DFT-PBEsol predicts that tetragonal Mg3IrAu2 (P4/mmm) has a K_0 of 109 GPa.
BEEF-vdW gives orthorhombic InAlTe3 (Cmc21) a K_0 of 14 GPa.
DFT-PBEsol predicts that tetragonal Ni2CuGa (I4/mmm) has a K_0 of 193 GPa.
rVV10 gives Se4I4BrCl3 (P1) a K_0 of 11 GPa.